Calculated properties

Compound; System; Method; Remark; Bond distance of the new Ge–Cl bond in the final state [Å]
Si0.5Ge0.5(100)-(2×1) with one Cl per dimer atom; "etch step (*Ge)(*Si)GeCl2 + Cl(g) → (*Si)GeCl3 + *Ge• (Cl• breaking the Ge-Ge back bond; once the site has reacted with 1 Cl2), at a site where one Ge atom starts bonded to Cl at 2.18, Cl at 2.27, Si at 2.44, Ge at 2.53 Å, 1.22 nm² cell"; r2SCAN+rVV10; "includes the strain of a crowded layer; one random arrangement of the alloy"; 2.15